Q: What does DD-RSH-CAM give for Cr at an interstitial site (Crᵢ) in zinc-blende InP (remark: a lower state may be missing; a charge may not be stable; a further charge may be stable; this method missed its lab check)?
A: The highest thermodynamically stable charge state is 2 e.

Q: What does binary-encounter-Bethe (BEB) theory on Hartree-Fock orbitals with an ωB97M-V threshold give for gaseous SiFBr2 (name: dibromofluorosilyl radical) (remark: not checked against measurements)?
A: The peak electron-impact TICS is 10.9 Å² and the electron ionization (EI) cross-section peak energy is 68 eV.

Task: estimate the DD-PBE0 result for interstitial O in amorphous In-Ga-Zn oxide (In:Ga:Zn = 2:1:2) (at a site where it rests at charge 0 as a peroxide ion, with O bonded to Zn at 1.94 Å, Zn at 1.95 Å, and O bonded to Ga at 1.90 Å, Zn at 2.10 Å) (remark: a learned potential made the glass; not checked against measurements, and a related check on crystals missed; one site in one model).
Answer: E_c − ε(0/2-) 1.02 eV and ε(0/2-) − E_v 2.08 eV

Q: What does rev-vdW-DF2 give for *CH₃NCH₂ → *CH₂NCH₂ + *H over Cu(111) (remark: not checked against measurements)?
A: The ΔE_rxn (species adsorbed separately) is 0.58 eV.

Q: What does ωB97M(2)//PBE0-D3(BJ) give for the gas-phase reaction Ge(OiPr)4 + H2O → Ge(OH)(OiPr)3 + iPrOH (remark: not checked against measurements)?
A: The enthalpy change of the reaction at 298 K is 8.9 kJ/mol.

Task: estimate the ωB97X-D3(BJ) result for gaseous SiH2(NHtBu)2⁺ (doublet, cation of: bis(tert-butylamino)silane (BTBAS)).
Answer: Si Hirshfeld charge 0.47 e, partial charge (Hirshfeld) per terminal H on the central Si -0.04 e, least positive Hirshfeld charge on one tert-butylamido ligand 0.10 e, most positive Hirshfeld charge on one tert-butylamido ligand 0.52 e, Hirshfeld spin population on the Si atom 0.04 and Hirshfeld spin population of each monatomic H ligand on the central Si 0.01

Task: estimate the rev-vdW-DF2 result for the reaction 4 IrSi(s) + SiH4(g) → Ir4Si5(s) + 2 H2(g) (remark: not checked against measurements).
Answer: electronic energy change of the reaction, ΔE -0.71 eV, Gibbs reaction energy at 200 °C, all gases at 1 bar each -1.12 eV, Gibbs reaction energy at 300 °C, all gases at 1 bar each -1.20 eV and Gibbs reaction energy at 400 °C, all gases at 1 bar each -1.28 eV

Task: estimate the RPBE//rev-vdW-DF2 result for Pt(MeCp) adsorbed on Pt(111) (remark: the same calculation in rev-vdW-DF2 missed its lab check).
Answer: E_form (ref. Pt(s), CH₄(g), H₂(g)) 6.78 eV

Task: estimate the PBEsol on HSE06 geometries result for a defect pair of substitutional C on the O site and F at an interstitial site (C_O–Fᵢ) in m-HfO₂ (charge 0, spin 1/2, on the O site with 3 Hf at a mean 2.08 Å, about C1 symmetry, nucleus: Hf with 7 O at 2.04 to 2.22 Å, 3.29 Å from the atom with the most spin) (remark: a lower, rearranged state exists).
Answer: Voronoi spin population of the atom 0.014 electrons

Task: estimate the r²SCAN+rVV10 result for the etch step (*Si)Ge(OH)3 + H2O(g) → *SiH + Ge(OH)4(g) (H2O breaking the last Ge-Si back bond) on Si(111) terminated with one H per outermost Si atom (1.15 nm² surface cell).
Answer: Ge-O separation at the saddle point (bond formed in the reaction) 1.93 angstrom, Si-H separation at the saddle point (bond formed in the reaction) 2.15 angstrom, O-H separation at the saddle point (bond broken in the reaction) 1.04 angstrom, Ge-Si separation at the saddle point (bond broken in the reaction) 3.35 angstrom and ω_imag at the TS, lower bound on its absolute value 143 1/cm

Task: estimate the HISS + transition-state theory with a kT/h prefactor result for O vacancy near the amorphous Al₂O₃/amorphous In₃GaZn₂O₈ interface (2.1 Å into the amorphous Al2O3 from interface 2, total charge +2, reaction: H in the O vacancy + H on a nearby anion → the vacancy + H2) (remark: one path at one site in one model; not checked against measurements).
Answer: decadic logarithm of the ZPVE-corrected rate constant of the reverse reaction in s⁻¹ at 125 °C 0.8 and decadic logarithm of the ZPVE-corrected rate constant of the reverse reaction in s⁻¹ at 400 °C 6.0

Q: What does r²SCAN give for an O atom (of a hydroxyl; neighbours Ga at 1.93 Å (which has 4 O), In at 2.22 Å (5 O); H at 0.974 Å; 0.97 Å from the defect) at interstitial H (charge -1; as a hydroxyl; nearest metals In at 2.6 Å, Ga at 2.6 Å, Ga at 3.1 Å, In at 3.3 Å and Ga at 3.4 Å) in low-density amorphous structure of InGaZnO₄ at 5.53 grams per cubic centimetre (remark: not checked against measurements; a learned potential made the glass; metals trap two of the electrons, and in HSE06 such forms are almost never as stable as charge +1; without the cell's charged background, about 0.2 eV higher per unit of positive charge; with the core hole its sign may differ)?
A: The initial-state O 1s core-level shift (CLS) from the mean O binding energy in the defect-free film is 1.36 eV and the initial-state O 1s core-level binding energy shift relative to the same atom in the defect-free structure is 1.18 eV.

Task: estimate the PBE0-D3(BJ)//ωB97X-D3(BJ) result for the gas-phase reaction Hf(MeCp)2(CH3)2 + SiH3NHSiH3 → Hf(N(SiH3)2)(MeCp)2(CH3) + CH4 (second reactant: a molecular model of an imide bridge; surface modeled: silicon nitride) (remark: not checked against measurements).
Answer: activation enthalpy at 298 K relative to the separated reactants on the singlet surface 46.1 kJ/mol

Q: What does HSE06 ΔSCF on r²SCAN+rVV10 geometries give for a P atom (in PH2; bonded to 2 H, and to Si of the surface) of reacted PH3 (split into PH2 (on Si) and H (on N)) on β-Si₃N₄ (0001) surface without adsorbates (adsorbed at an areal density of 0.67/nm²) (remark: not checked against measurements; the surface is metastable, as it has a lower form; other products may be lower)?
A: The shift in P 2p3/2 core ionisation energy relative to phosphorus attached to 3 H in PH₃ gas is -2.09 eV.

Task: estimate the r²SCAN with semicore states result for an O atom (bonded to 3 In and 1 Zn at 2.09 to 2.23 Å) in non-crystalline In–Ga–Zn oxide with [In]:[Ga]:[Zn] = 3:1:1 (pristine structure from quench run 4) (remark: such values missed their lab check; a learned potential made the glass).
Answer: ¹⁷O quadrupolar coupling constant C_Q 3.81 MHz

Q: What does HSE06 give for a defect pair of substitutional C on the O site and a missing O atom (CO–VO) in monoclinic Ga₂O₃ (ground-state structure at each charge state q) (remark: its two charges lie on unlike sites or axes; not checked against measurements)?
A: The ε(0/2-) − E_v is 3.74 eV, the dε(0/-2)/dP, referenced to the VBM is -4 meV/GPa and the d(E_C − E_T)/dp, 0/-2 level is 50 meV/GPa.